DFT results

Crystal & Symmetry & System & Theory & Remark & Isotropic hyperfine coupling constant of ¹⁷⁷Hf [MHz] & Axial part (A∥ − A_iso)/2 of the ¹⁷⁷Hf hyperfine tensor [MHz] \\
\hline
polar orthorhombic HfO2 & #29 & H_i–Sc_Hf center, charge -1, spin 1/2, about C1 symmetry, nucleus: Hf with 7 O at 2.03 to 2.27 Å, 4.71 Å from the atom with the most spin & PBEsol on HSE06 geometries & hardly checked against measurements for such a metal; this charge is never the stable one; the electron may be partly the host's own; the orbital term is left out, and may be large; the isotropic part lacks core polarization & 21.8 & 0.66 \\